| crystal | space group | case | experimental value | method | ΔH_f [eV per atom] |
|---|---|---|---|---|---|
| cubic CaPtSi | #198 | - | - | r²SCAN+rVV10 | -1.04 |
| trigonal CsPbBiS3 | #156 | - | - | r²SCAN+rVV10 | -0.84 |
| orthorhombic KCaIBr2 | #63 | - | - | r²SCAN+rVV10 | -2.05 |
| rhombohedral La4Pt3 | #167 | treated as non-magnetic | - | DFT (r2SCAN) | -1.13 |
| monoclinic TiO(SeO4) | #15 | - | - | r²SCAN+rVV10 | -1.79 |
| orthorhombic WI2F6 | #42 | - | - | optB86b-vdW | -2.14 |
| Ca3Au6Ga5 | Immm | - | - | DFT (r2SCAN) | -0.61 |
| monoclinic ordered In0.5Ga1.5O3 | #8 | - | - | r²SCAN+rVV10 | -2.06 |
| monoclinic TeOF2 | #4 | - | - | DFT (r2SCAN) | -1.82 |
| K2LaAu2Se2 | R-3m | - | - | DFT (r2SCAN) | -1.29 |
| RbBa(CO3)F | Imm2 | - | - | DFT (r2SCAN) | -2.56 |
| cotunnite-type ZrO2 | - | - | ZrO2 (monoclinic, P21/c): formation enthalpy -258.5 kcal/mol (298 K) | DFT (r2SCAN) | -3.65 |
| ScNbCo2Bi2 | I-42d | - | - | r²SCAN+rVV10 | -0.29 |
| monoclinic Nb2NF7 | #12 | - | - | r²SCAN+D4 | -2.98 |
| cubic Mg2PtCd | #225 | - | - | DFT (r2SCAN) | -0.53 |
| orthorhombic La3GaN | #74 | - | - | DFT (r2SCAN) | -0.96 |